According to PET-OMat-S (machine-learned potential), a neutral N interstitial in ScMnFeB2 (I-4m2) (25-atom cell, from the pure elements) has an E_f of -0.54 eV. At the r²SCAN+D3(BJ) level, neutral Mo_Sn (9-fold site) in MoSn₅ (I4/mcm, tetragonal) (24-atom cell, Mo-rich) shows an E_f of 2.22 eV. According to r²SCAN+D4, a neutral Br-on-Sb antisite in Ca3SbBr3 (Pm-3m) (28-atom cell, from the pure elements) has an E_f of 1.16 eV. At the PET-OMat-S (machine-learned potential) level, neutral S_Te (site 6 of 6) in MoSTe₃W (P3m1, trigonal) (48-atom cell, from the pure elements) (remark: doubtful: it includes the strain energy of another functional's geometry) shows an E_f of -1.00 eV. According to GGA-PBEsol, neutral V_C (site 6 of 8) in C₂SiZr (P3m1, trigonal) (48-atom cell, from the pure elements) has an E_f of 1.35 eV. At the MACE-MPA-0 (machine-learned potential) level, neutral V_Hf in a sheet of Ag₂Cl₆Hf (36-atom cell, from the pure elements) shows an E_f of 9.31 eV. At the r²SCAN+D3(BJ) level, neutral Te_Nb in NbTe₅ (Cmcm, orthorhombic) (36-atom cell, Nb-rich) shows an E_f of 3.47 eV. At the HSE level, a neutral Sn vacancy (10-fold site) in PtNi2Sn4 (R-3m) (28-atom cell, from the pure elements) (remark: doubtful: it includes the strain energy of another functional's geometry) shows an E_f of 1.51 eV. At the LDA level, neutral As_P (site 2 of 4) in AsGa₂P (P1, triclinic) (32-atom cell, from the pure elements) (remark: doubtful: it includes the strain energy of another functional's geometry) shows an E_f of 0.12 eV. According to r²SCAN, a neutral Ag-on-Pt antisite in LaPt2Ag3 (P6/mmm) (36-atom cell, from the pure elements) has an E_f of 0.59 eV. According to vdW-DF3-opt1, neutral Inᵢ in Ag₁₅InSn₄ (P4/mmm, tetragonal) (40-atom cell, from the pure elements) (remark: doubtful: it includes the strain energy of another functional's geometry) has an E_f of 1.58 eV. According to r²SCAN, neutral V_Al in AlLa₂Si (Pmc2₁, orthorhombic) (32-atom cell, from the pure elements) has an E_f of 1.71 eV. At the GGA-PBEsol level, a neutral Ba vacancy (next to 13 Ba and 1 Mg) in Ba8Mg (I4/mmm) (27-atom cell, Mg-rich) shows an E_f of 0.83 eV. According to LDA, a neutral S interstitial in BSF (Amm2) (24-atom cell, from the pure elements) (remark: doubtful: it includes the strain energy of another functional's geometry) has an E_f of 0.54 eV. According to BEEF-vdW, a neutral Pt vacancy (site 2 of 5) in MoCrPt14 (P4/mmm) (32-atom cell, from the pure elements) (remark: doubtful: it includes the strain energy of another functional's geometry) has an E_f of 0.66 eV. According to r²SCAN, neutral V_As (site 1 of 3) in Al₃As₃In₂Sb₂ (Imm2, orthorhombic) (50-atom cell, from the pure elements) has an E_f of 3.19 eV. At the PET-OMat-S (machine-learned potential) level, neutral Hfᵢ in HfNbNiSi₂ (C2/m, monoclinic) (30-atom cell, from the pure elements) shows an E_f of 5.13 eV. At the HSE level, neutral Cuᵢ in Al₅In₃P₆Sb₂ (Cm, monoclinic) (48-atom cell, from the pure elements) (remark: doubtful: it includes the strain energy of another functional's geometry) shows an E_f of 1.43 eV. According to revTPSS, a neutral Ge-on-P antisite in NaGeP (P63mc) (24-atom cell, from the pure elements) (remark: doubtful: it includes the strain energy of another functional's geometry) has an E_f of 1.17 eV. According to r²SCAN+D4+SOC, neutral Hᵢ in Ag₃Au₈In₂ (Cmmm, orthorhombic) (26-atom cell, from the pure elements) (remark: doubtful: it includes the strain energy of another functional's geometry) has an E_f of 0.53 eV. At the optB88-vdW level, neutral V_O (site 2 of 6) in Al₄GeO₁₀Si (Amm2, orthorhombic) (48-atom cell, from the pure elements) (remark: doubtful: it includes the strain energy of another functional's geometry) shows an E_f of 7.03 eV. At the GGA-PBEsol level, neutral Zn_Te (site 3 of 3) in STe₃Zn₄ (R3m, rhombohedral) (32-atom cell, from the pure elements) shows an E_f of 3.30 eV. According to r²SCAN+SOC, neutral C_N (site 3 of 5) in CHf₄N₅Ti₂ (P1, triclinic) (24-atom cell, from the pure elements) (remark: doubtful: it includes the strain energy of another functional's geometry) has an E_f of 1.26 eV. According to r²SCAN+rVV10, a neutral Cu interstitial in CaCuAl (I4/mmm) (30-atom cell, from the pure elements) has an E_f of 0.76 eV. At the r²SCAN level, neutral V_Bi (8-fold site) in Bi₃BrO₄ (P4/mmm, tetragonal) (32-atom cell, from the pure elements) shows an E_f of 6.19 eV. At the PET-OMat-S (machine-learned potential) level, neutral V_Ni in NiPd₂Sc (P4/mmm, tetragonal) (32-atom cell, from the pure elements) shows an E_f of 1.01 eV. At the HSE level, neutral V_Ta (next to 8 Ta) in RhTa₅ (Cmmm, orthorhombic) (36-atom cell, Ta-rich) (remark: doubtful: it includes the strain energy of another functional's geometry) shows an E_f of 2.91 eV. At the r²SCAN+D3(BJ)-ATM level, neutral Ti_Th in O₆ThTiZr (Cm, monoclinic) (36-atom cell, from the pure elements) shows an E_f of 4.22 eV. At the HSE level, neutral Oᵢ in CoSi₂Zr₆ (P31m, trigonal) (27-atom cell, from the pure elements) (remark: doubtful: it includes the strain energy of another functional's geometry) shows an E_f of -4.15 eV. At the SevenNet-l3i5 (machine-learned potential) level, neutral Pd_Bi in AgBi₂Pd₉ (P4/mmm, tetragonal) (24-atom cell, from the pure elements) shows an E_f of 1.23 eV. At the HSE level, neutral K_Au in AuKRbSb (Ama2, orthorhombic) (32-atom cell, from the pure elements) (remark: doubtful: it includes the strain energy of another functional's geometry) shows an E_f of 1.31 eV. At the r²SCAN+SOC level, neutral S_Pd in GePdS (Pca2₁, orthorhombic) (24-atom cell, from the pure elements) (remark: doubtful: it includes the strain energy of another functional's geometry) shows an E_f of 1.29 eV.